Computed values

We ran r²SCAN on r²SCAN+rVV10 geometries on an O atom (in a molecule with no bond to the surface; bonded to H and C; accepting an H bond from O, donating an H bond to O) of intact adsorbed acetylacetone (enol) on silanol-terminated SiO$_{2}$ (α-cristobalite, (101) face) with 4.9 single ≡Si–OH sites per nm² (adsorbed at a surface density of 0.61 × 10¹⁴ per cm²) and found that its Bader charge on O in the ground state is -1.23 e, its Bader charge on O in the core-hole state, including the charge of the hole is -0.73 e and its gain in QTAIM electron population of the adsorbate due to the core hole (exaggerates the charge transfer) is 0.08.